formula & symmetry & functional & G-modulus [GPa] & Young's modulus E [GPa] & observed \\
\hline
Ba4Ir2O9 & P321 & DFT-r2SCAN & 33 & 89 & - \\
Ti$_{3}$Mn$_{2}$Hg & P4/mmm & DFT-r2SCAN & 50 & 126 & - \\
Sr$_{5}$Si$_{2}$N$_{6}$ & C2/c & DFT-r2SCAN & 42 & 108 & - \\
LiAg$_{2}$Cl$_{3}$ & P$\bar{3}$m1 & DFT-r2SCAN & 11 & 30 & - \\
Mn$_{6}$Si$_{2}$B & P$\bar{6}$2m & DFT-PBEsol & 116 & 289 & - \\
Ti2In2N & P63/mmc & DFT-r2SCAN & 59 & 152 & - \\
AcBi$_{3}$S$_{6}$ & P2$_{1}$/m & r2SCAN+rVV10 & 21 & 56 & - \\
Ca$_{2}$BeN$_{2}$ & C2/m & DFT-r2SCAN & 36 & 93 & - \\
Mg$_{2}$SnGeN$_{4}$ & Pmn2$_{1}$ & DFT-r2SCAN & 78 & 198 & - \\
FeGa & R$\bar{3}$m & DFT-r2SCAN & 53 & 140 & - \\
corundum-type titanium(III) oxide & R$\bar{3}$c & DFT-r2SCAN & 97 & 255 & shear modulus = 94.5 GPa \\
ScAsTe & Pnma & r2SCAN+rVV10 & 50 & 124 & - \\
α-Ti$_{2}$Be$_{17}$ & - & DFT-r2SCAN & 157 & 337 & - \\
ScGa(BO$_{3}$)$_{2}$ & R$\bar{3}$ & DFT-r2SCAN & 100 & 257 & - \\
NaSrAs & P-62m & DFT-r2SCAN & 29 & 69 & - \\
MnNi$_{7}$ & P4/mmm & DFT-r2SCAN & 102 & 261 & - \\
Nb$_{5}$Te$_{4}$ & I4/m & DFT-r2SCAN & 41 & 105 & - \\
Cu4MnSe4 & I-42m & DFT-r2SCAN & 26 & 69 & - \\
(C$_{6}$H$_{16}$O$_{2}$N$_{2}$)(HI$_{2}$O$_{6}$)(IO$_{3}$) & P2$_{1}$ & r2SCAN+rVV10 & 12 & 31 & - \\
Li3MnSbO6 & C2 & r2SCAN+U & 55 & 139 & - \\
WO(PO4) & P21 & r2SCAN+U+rVV10 & 54 & 126 & - \\
Al4As3P & P-43m & DFT-r2SCAN & 47 & 117 & - \\
K2AlH5 & P4/mmm & DFT-r2SCAN & 16 & 39 & - \\
GePN$_{3}$ & P2$_{1}$ & DFT-r2SCAN & 95 & 225 & - \\
Mo15Se19 & P63/m & DFT-r2SCAN & 18 & 47 & - \\
Sc4Cr2O9 & P-3c1 & r2SCAN+U & 93.2 & 242 & - \\
calcium ferrite-type NaMn$_{2}$O$_{4}$ & - & r2SCAN+U & 74 & 184 & - \\
layered perovskite calcium pyroniobate & P2$_{1}$ & DFT-r2SCAN & 68 & 172 & - \\
zinc-blende cadmium sulfide & F$\bar{4}$3m & r2SCAN+rVV10 & 16.1 & 44.4 & CdS (hexagonal, P63mc): shear modulus = 15 GPa (polycrystal, 293 K), Young's modulus = 42 GPa (293 K, polycrystal average from single-crystal data) \\
BaPbMnS$_{4}$ & Fdd2 & r2SCAN+rVV10 & 16 & 41 & - \\
CaPt3Al2 & P6/mmm & DFT-r2SCAN & 81 & 206 & - \\
NbNi$_{15}$Sb$_{4}$ & P4/mmm & DFT-r2SCAN & 75 & 199 & - \\